Computed values

reaction 1/3 [CuI]3(g) + BH3(g) → Cu(s) + BH2I(g) + 1/2 H2(g)
functional: RPBE//rev-vdW-DF2
remark: this method missed its lab check, putting depositions too far uphill
ZPE-uncorrected reaction energy (electronic energies only): -0.30 eV
Gibbs free energy of reaction at 200 °C and 1 bar partial pressure of each gas: -0.36 eV
Gibbs free energy of reaction at 300 °C and 1 bar partial pressure of each gas: -0.37 eV
Gibbs free energy of reaction at 400 °C and 1 bar partial pressure of each gas: -0.38 eV

CuAu-I ordered InGaAs2 (P-4m2), Te on As's site next to a vacancy of In, an ordered alloy, in its lowest form at each charge
functional: r2SCAN
remark: not checked against measurements
lowest eigenvalue of the elastic dipole tensor in charge state -1, with the Fermi level at the VBM (positive for lattice expansion): -11.7 eV
second-largest principal value of the elastic dipole tensor P_ij at q = -1 with the Fermi level at the valence band edge (positive sign for expansion): -5.3 eV
largest principal value of the elastic dipole tensor in charge state -1 with the Fermi level at the VBM (positive for lattice expansion): -1.4 eV

nitrogen diffusion along the (11-24)[1-100] symmetric tilt grain boundary in hexagonal close-packed ruthenium
functional: RPBE
remark: the same calculation in r2SCAN missed its lab check
activation energy Q for diffusion parallel to [1-100], incl. any defect formation: 1.49 eV
activation energy Q for diffusion parallel to [22-4-3], incl. any defect formation: 1.18 eV
activation energy in the easiest direction minus the bulk value: 0.30 eV
minimum Q_gb plus segregation energy, relative to lattice diffusion: -1.36 eV

cubic Al (aluminum) (Fm-3m), random distribution of Ge on the Al sublattice, 5.8 per 100 lattice sites
functional: PBEsol
N(E_F): 0.41 states/(eV atom)

ordered Hf0.5Zr0.5O2 (P-1), Ca_Hf center, an ordered alloy
functional: r2SCAN
remark: this charge state isn't settled
Q_Bader(Ca), q = +1: 1.56 e

reaction of Al(N(CH3)2)2* with ZrBr4* to Al(N(CH3)2)2Br* + ZrBr3* on the Al-terminated (110) face of D023 ZrAl3
functional: optB88-vdW//rev-vdW-DF2
remark: this method puts whole depositions too far uphill
ΔE_r (each adsorbed species calculated separately): 0.27 eV

the reaction Ti(cyclo[CCHCHCHCH])(Cp)* → Ti(Cp)* + cyclo[CCHCHCHCH]* on Si/Ti-terminated Ti5Si3(0001)
functional: optB88-vdW//rev-vdW-DF2
remark: this method puts whole depositions too far uphill; the program warned about an electronic state; an adsorbate's ring lies on the surface, and has nearly left its metal
ΔE_r (each adsorbed species calculated separately): 0.05 eV

bare Co(0001), surface Co atom (bonded to 9 Co, and to W of the adsorbate; 0.2 Å below the adsorbate-free surface's top heavy atom) beside reacted WCl6 (split into Cl4W (on Co) and 2 × Cl (on Co)), coverage 1.19 per nm²
functional: r2SCAN ΔSCF on r2SCAN+rVV10 geometries
remark: its lab check passed, but had no case like this; other products may be lower; about the mean of a spin-split line
XPS chemical shift of Co 2p3/2 from the substrate component: 0.26 eV
initial-state term of ΔE_B(Co 2p3/2) relative to the substrate line: 0.21 eV
ΔBE_final(Co 2p3/2) vs. substrate peak: 0.05 eV

MgZnO2 (Pmc21) with W on 12.5% of the Mg sites (2.6×10²¹ cm⁻³), ordered alloy, periodic array of neutral dopants, at the undoped r2SCAN lattice, no spin-orbit coupling
functional: TASK on r2SCAN geometries
remark: not checked against measurements; the host is distorted throughout the cell
theoretical mean energy of the second-lowest majority-spin impurity band in the gap above the valence band edge: 2.54 eV
theoretical E − E_V at the bottom of the second-lowest majority-spin in-gap impurity band: 2.42 eV
theoretical top of the second-lowest majority-spin impurity band in the gap above the valence band edge: 2.70 eV
occupation of the second-lowest majority-spin in-gap impurity band: 100 %
localisation on W of the next-to-lowest majority-spin impurity band in the gap: 68 %
weight of the second-lowest majority-spin in-gap impurity band on the atoms neighboring W: 21 %

monoclinic zirconia (P21/c), Sc_Zr–La_Zr center, charge -1, spin 1/2, about C1 symmetry, nucleus: Zr with 7 O at 2.03 to 2.35 Å, 3.84 Å from the atom with the most spin
functional: PBEsol on HSE06 geometries
remark: this charge is never the stable one
quadrupolar coupling constant of ⁹¹Zr: -24.5 MHz
integrated spin magnetization in the atom's Voronoi volume: 0.004 electrons

amorphous gallium-zinc oxide (1:1 Ga:Zn), Zn atom (bonded to 4 O; 2.41 Å from the defect) at interstitial H (charge -1; as a hydroxyl; nearest metals Zn at 2.4 Å, Zn at 2.4 Å, Zn at 2.5 Å, Zn at 2.6 Å and Ga at 2.7 Å)
functional: LAK on r2SCAN geometries
remark: such values missed their lab check; a learned potential made the glass; metals trap two of the electrons; includes a lasting rearrangement of the glass; the sign means little, as η is near 1
⁶⁷Zn quadrupolar coupling constant C_Q: 15.7 MHz

Si–O bond-breaking reaction of HF with the aluminum silicate cluster Si(OH)3-OAl(OH)2(H2O) in water, 3 further explicit waters, etchant at 1 mol/L, associative path
functional: LC-ωPBE-D3(BJ)/SMD//B3LYP-D4
remark: this method missed its lab check; the change with temperature is unreliable; the metal has fewer neighbors than in many solids, so may react far more easily than its film; the metal may hold too few waters; forms with a further bridge, which can be much lower, were left out
base-10 logarithm of the per-bond Eyring rate in s⁻¹ at 80 °C and an etchant concentration of 1 mol L⁻¹: 5.6

Sn-alloyed SrTiO3 perovskite with 5 Sn on the Ti sublattice per 8 formula units, one quasi-random cell, stress-free, space group P1, pseudocubic axes a ≤ b ≤ c
functional: LDA
remark: the same calculation in r2SCAN+rVV10 missed its lab check; the cell is polar, so this may be a frozen ferroelectric's response; omits the quantum motion that keeps real SrTiO3 non-polar
ratio of the soft-mode dielectric strength to the ionic permittivity along a: 0.12

argutite (germanium dioxide), Zn_Ge center, net spin 2 μB at charge 0 and 1 μB at charge -1, in a metastable form at charge 0
functional: DD-r2SCAN
remark: a lower electronic state was found; such values missed their lab check
effective vibrational energy ħΩ of the charge 0 state along the 0/-1 configuration coordinate: 35 meV
lattice relaxation energy in charge state -1, starting from the relaxed structure of charge state 0: 1.54 eV
S_HR in charge state -1, from the geometry of charge state 0: 40
effective vibrational energy ħΩ of the charge -1 state along the 0/-1 configuration coordinate: 34 meV
full width at half maximum of the emission band at 0 K for electron capture at charge 0: 0.57 eV

tetragonal ZrSiO4 (zirconium silicate) (I41/amd), P_Si–F_O center, in its lowest form at each charge
functional: DD-r2SCAN
remark: not checked against measurements
defect relaxation volume for q = 0: 2.1 Å3
slope of the defect formation energy versus biaxial strain in the (001) plane (tensile positive) for charge state 0: 11 meV/%
strain sensitivity of the defect formation energy under [100] uniaxial tensile stress, signed minimum over orientations (q = 0): -9 meV/%
maximum ∂E_form/∂ε over orientations, uniaxial tension along [100] with lateral relaxation, charge state 0: 20 meV/%

TaF5 adsorbate on Si-terminated TaSi2(10-12) bearing 17.7 Ta atoms nm⁻², 1.53 nm² cell
functional: optB88-vdW//rev-vdW-DF2
remark: the same calculation in rev-vdW-DF2 missed its lab check on clean surfaces; an adsorbed state may be short-lived; the layer has a lower arrangement that the search missed
E_ads (negative if bound): -4.83 eV
adsorption energy penalty vs. the clean surface (positive = weaker binding): -3.98 eV

cubic OsAl (Pm-3m), Y_Al center
functional: optB86b-vdW on r2SCAN geometries
remark: not checked against measurements
dissolution energy of Y with elemental bulk Y and Al as reference states: 1.80 eV

α-cristobalite SiO2(101) with 4.9 single silanols per nm², band of the Si-O stretch of OH bonded to Si (one mode per cell) at the reacting site after the step O-H* + GaMe3 → O-GaMe2* + CH4, 1.6 nm² cell
functional: r2SCAN+rVV10
remark: such values missed their lab check in r2SCAN+rVV10; the product may have lower forms
harmonic normal-mode frequency: 921 cm^-1
harmonic wavenumber ν̃ of the deuterated analogue (D instead of H): 925 cm^-1

exchange reaction BBr3(g) + Al(CH3)2Cl(g) → BBr2Cl(g) + Al(CH3)2Br(g)
functional: ωB97M-V//ωB97X-D3(BJ)
remark: not checked against measurements
298 K reaction enthalpy: -10.7 kJ/mol
Gibbs free energy of the products relative to the reactants at 100 °C and 1 bar: -13.8 kJ/mol
Gibbs free energy of the products relative to the reactants at 200 °C and 1 bar: -14.6 kJ/mol
Gibbs free energy of the products relative to the reactants at 300 °C and 1 bar: -15.5 kJ/mol
Gibbs free energy of the products relative to the reactants at 400 °C and 1 bar: -16.3 kJ/mol

bare amorphous HfO2, O atom (in C5H7O2; bonded to C, and to Hf of the surface; one of 2 alike) of reacted acetylacetone (enol) (split into C5H7O2 (on Hf) and H (on O)), coverage 0.84 per nm²
functional: HSE06 ΔSCF on r2SCAN+rVV10 geometries
remark: its lab check passed, but had no case like this; one small patch, and a learned potential made the glass; other products may be lower
E_B(O 1s) (adsorbate-free surface E_vac = 0, calibrated to one experimental line): 537.59 eV
XPS chemical shift of O 1s from the substrate component: 1.97 eV

clean GaAs(110) surface under +1.5% in-plane strain, reaction AsH3(g) → AsH2* + H* (dissociative adsorption; AsH2 goes to the Ga atom and H to the As atom) at two bonded surface atoms (bare Ga and bare As), 1.39 nm² cell
functional: rev-vdW-DF2//r2SCAN+rVV10
remark: r2SCAN+rVV10 missed its lab check on barriers
activation barrier from the adsorbed state: 1.12 eV
ΔE‡ measured from the infinitely separated reactants: 0.61 eV
activation energy for the back reaction: 1.22 eV

wurtzite gallium nitride (P63mc), V_Ga–Zn_Ga center, charge -1, spin 3/2, about C1 symmetry, nucleus: Ga with 4 N at 1.90 to 1.96 Å, 1.9 Å from the atom with the most spin
functional: r2SCAN on HSE06 geometries
⁶⁹Ga quadrupolar coupling constant C_Q: -11.7 MHz
integrated spin magnetization in the atom's Voronoi volume: -0.004 electrons

amorphous indium tin oxide (In:Sn = 1:1 in atomic ratio) with interstitial hydrogen
functional: HISS
remark: a learned potential made the glass; not checked against measurements; in r2SCAN it would probably ionise first at some sites; a larger cell would probably lower r2SCAN's barrier at some sites
site-to-site standard deviation of the lowest H hopping barrier, metal-to-metal hops, q = -1: 0.37 eV

C_O with an additional F near the a-SiO2/a-InGaZnO4 interface, model 2, 1.9 Å into the amorphous InGaZnO4 from interface 1
functional: TASK
remark: one site in one model; the glass itself may hold the carrier; includes a wider rearrangement of the stack; an unsure charge correction; its depth differs with its charge; the same calculation in HSE06 missed its lab check
+5/+1 trap level above the valence band edge of amorphous InGaZnO4: 2.37 eV

amorphous InGaZnO4 slab bearing 6.9 OH per square nanometer of surface, band of the skeletal bend at Si bonded to two C, N and O (mixed with the skeletal bend at N bonded to two C and Si; In-O stretch of OH bonded to Ga and In; one mode per cell) at the reacting site before the step O-H* + O-SiMe2(NMe2)* → (O)2SiMe2* + HNMe2 (earlier: SiMe2(NMe2)2 binds at O-H and loses NMe2 as HNMe2), 1.2 nm² cell
functional: PBEsol
remark: not checked against measurements; one small patch, and a learned potential made the glass; less sure, as it couples to atoms that were held; rough, from few k-points
IR intensity per cell summed over both in-plane directions: 44 km/mol

the reaction CH3CCHCCH3* → CH3CCHCCH2* + H* on Al-terminated Ni2Al3(10-11)
functional: harmonic transition-state theory on RPBE//rev-vdW-DF2
log₁₀ of the forward rate constant k_f (s⁻¹) at 200 °C: 3.0
log₁₀ of the forward rate constant k_f (s⁻¹) at 300 °C: 4.7
log₁₀ of the forward rate constant k_f (s⁻¹) at 400 °C: 5.9
log10 of the backward rate constant in site⁻¹ s⁻¹ at 300 °C and unit coverages: 4.2

polar orthorhombic (Pca21) HfO2 with Y on 6.25% of the cation sites and Nb on 6.25% of the cation sites, clamped to the polar phase's (001) plane at -2% biaxial strain, in its own lowest orientation, one quasi-random Hf28Y2Nb2O64 cell
functional: r2SCAN+rVV10
CN_eff(Y): 6.8
mean bond length at Y sites: 2.254 Å
CN_eff(Hf): 6.7
mean bond length at Hf sites: 2.130 Å
CN_eff(Nb): 6.5
mean bond length at Nb sites: 2.043 Å

amorphous indium-gallium oxide (1:5 In:Ga), Ga atom (bonded to 4 O; 2.99 Å from the defect) at an O vacancy holding one H (charge +1; as H on metal; the missing O was bonded to 1 In and 2 Ga; nearest metals Ga at 2.0 Å, In at 2.1 Å, Ga at 3.0 Å, Ga at 3.1 Å and Ga at 3.6 Å)
functional: r2SCAN
remark: not checked against measurements; a learned potential made the glass; without the cell's charged background, about 0.2 eV higher per unit of positive charge; with the core hole its sign may differ
Ga 1s XPS binding energy shift (initial-state approximation) referenced to the mean of all Ga sites in the defect-free film: 0.48 eV
defect-induced initial-state shift in the Ga 1s binding energy of the same atom: -0.03 eV

short-circuited W(110)/Pca2_1-HfO2(001)/W(110) heterostructure, 8 cation planes thick, bcc W strained to fit the film, abrupt single-domain model, polarization counted from cubic fluorite, with 1/2 O added and 1/2 H added for each outermost cation at its top interface, polarized toward the top interface
functional: r2SCAN+rVV10
remark: not checked against measurements
internal electric field along the film normal (positive along the polarization): 1.5 MV/cm

beta-Ga2O3 (C2/m), C on O's site next to Fe on Ga's site, charge +1, spin 2, on the Ga site with 6 O at a mean 2.00 Å and the O site with 3 Ga at a mean 1.87 Å, about Cs symmetry, nucleus: Fe with 5 O at 1.93 to 2.10 Å and 1 C at 2.09 Å, part of the defect and with the most spin
functional: DD-PBE0 on HSE06 geometries
remark: transition-metal guests' couplings missed their lab check; may be spin-contaminated; the orbital term is left out, and may be large
isotropic component of the ⁵⁷Fe A tensor: -28.5 MHz
axial component T of the ⁵⁷Fe hyperfine tensor (A∥ = a_iso + 2T): -2.47 MHz

bare (10-10) facet of hexagonal wurtzite ZnO, C atom (in C4H10N; bonded to 2 H, N and C; one of 2 alike) of the adsorbed product of the step SiH2(NEt2)2 → SiH2(NEt2)* + NEt2*, coverage 0.75 per nm²
functional: HSE06 ΔSCF on r2SCAN+rVV10 geometries
remark: its lab check passed, but had no case like this; the product may have lower forms
E_B(C 1s) (adsorbate-free surface E_vac = 0, calibrated to one experimental line): 290.22 eV

the reaction Hf(NH2)CpCl2* + H* → Hf(NH2)CpCl* + HCl* on Hf/N-terminated HfN(100)
functional: rev-vdW-DF2
remark: this method missed its lab check; freeing the products takes more than this barrier; only an estimate, as no saddle converged; a reactant or product has no intact minimum
E_a relative to separately adsorbed reactants: 2.25 eV